Simulation summary

Au on Si's site next to N on Si's site in diamond cubic Si (Fd-3m) (charge +1, spin 1/2, about C1 symmetry, nucleus: Si with 3 Si at 2.32 to 2.37 Å and 1 Au at 2.42 Å, 4.07 Å from the atom with the most spin) was studied in DD-PBE0 on HSE06 geometries, where its ∫(ρ↑ − ρ↓) dV over the atom's Voronoi cell equals 0.152 electrons.
Within DD-r2SCAN, a vacancy of Y next to interstitial H in cubic Y2O3 (Ia-3) (in its lowest form at each charge) (remark: not checked against measurements) is found to have a relaxation volume of the defect with charge -2, electron chemical potential at the VBM of 6.9 Å3, a relaxation volume in charge state -2 with the Fermi level at the conduction band minimum of -2.5 Å3, a minimum dE_f/dε over defect orientations for biaxial tensile strain in the (001) plane, q = -2, E_F at the VBM of -103 meV/%, a maximum dE_f/dε over defect orientations for biaxial tensile strain in the (001) plane, q = -2, E_F at the VBM of -34 meV/%, a rate of change of the formation energy with uniaxial-stress tensile strain along [110], q = -2, Fermi energy at the valence band edge, lowest value over orientations of -53 meV/% and a strain coefficient of the formation energy (tension positive) for uniaxial loading along [110] with free lateral relaxation, most positive over orientations, charge -2, Fermi level at E_V of 26 meV/%.
tetragonal Hf0.5Zr0.5O2 (P42/nmc) whose cation sites are 6.25% Gd and 3.12% Ge and whose O sites are 1.56% vacant for charge compensation (zero stress, one Zr15Hf14Gd2GeO63 special quasirandom structure (SQS)) was studied in r2SCAN+rVV10, where its cell volume divided by the number of cation sites equals 33.45 Å3.
Within harmonic transition-state theory on optB88-vdW//rev-vdW-DF2, the reaction Ti(NH2)F2* → Ti(NH2)F* + F* on N/Ti-terminated TiN(100) (remark: the same calculation in rev-vdW-DF2 missed its lab check on barriers) is found to have a log10 k_fwd (s⁻¹) at 200 °C of -1.5, a log10 k_fwd (s⁻¹) at 300 °C of 1.0, a log10 k_fwd (s⁻¹) at 400 °C of 2.7 and a log10 of the site-normalized backward rate constant in s⁻¹ at unit coverages, 300 °C of 5.9.
Within rev-vdW-DF2, coherently strained Os on Au(100) (remark: the same calculation in r2SCAN+rVV10 missed its lab check on wetting) is found to have an energy per atom to add ML 1, referenced to strain-free bulk metal (negative if wetting) of 2.92 eV, a ΔE_f (ML 2) per atom vs. unstrained bulk metal of -0.76 eV, a ΔE_f (ML 3) per atom vs. unstrained bulk metal of 1.07 eV, a change in surface energy on adding the first monolayer, relative to the bulk metal of 5.47 J m⁻², a binding energy per atom of the first monolayer relative to free atoms (positive = bound) of 5.79 eV and an overlayer-to-subsurface energy difference per atom, E_sub − E_surf, for the first ML capped by one substrate layer of -0.99 eV.
Within binary-encounter-Bethe (BEB) theory on Hartree-Fock orbitals with an ωB97M-V threshold, gaseous LaO (name: lanthanum monoxide) (remark: not checked against measurements; Hartree-Fock's electronic state may differ from DFT's) is found to have a peak electron-impact TICS of 8.25 Å² and an electron energy at which the ionization cross section peaks of 56 eV.
the aqueous equilibrium [PtCl4(H2O)2] + Cl⁻ ⇌ [PtCl5(H2O)]⁻ + H2O was studied in LC-ωPBE-D3(BJ)/SMD//B3LYP-D4 with no outer waters (remark: the same calculation in ωB97M-V/SMD missed its lab check; the method's mean absolute error on like measurements is 8.8 log units), where its log10 of the stability constant at 25 °C equals 12.9.
gaseous VCl3I⁺ (singlet, cation of: trichloroiodovanadium) was studied in PBE0-D3(BJ)//ωB97X-D3(BJ), where its triplet energy relative to the singlet (without ZPE) equals 0.78 eV.